Calculated properties

Q: What does HSE06 give for Cs2Na2PuS4 (space group C2/m)?
A: The calculated lowest direct bandgap is 1.94 eV.

Task: estimate the HSE06 result for Li2NiP2O7 (space group P21).
Answer: calculated lowest direct bandgap 5.92 eV